According to rVV10, CH<sub>6</sub>N<sub>3</sub>O<sub>4</sub>Re in P-1 (pressure: 2 GPa) has a median energy of the optical transitions of 7.228 eV.
At the GGA-PBEsol level, Cs<sub>2</sub>NaSbF<sub>6</sub> in Fm-3m shows a median energy of the optical transitions of 10.81 eV.